Q: What does RPBE//rev-vdW-DF2 give for the reaction MoH2(EtCp)2* → MoH2(cyclo[C(CHCH3)CHCHCHCH])(EtCp)* + H* on Mo(110) (remark: it probably has a faster way to split)?
A: The transition-state energy relative to the adsorbed reactant is 0.48 eV and the transition-state energy referenced to the vapour-phase reactant is -1.70 eV.

Task: estimate the r2SCAN+rVV10//rev-vdW-DF2 result for the reaction Mo(NH2)* → Mo* + NH2* on Mo/N-terminated β-Mo2N(001) (remark: the same calculation in rev-vdW-DF2 missed its lab check).
Answer: transition-state energy relative to the adsorbed reactant 0.79 eV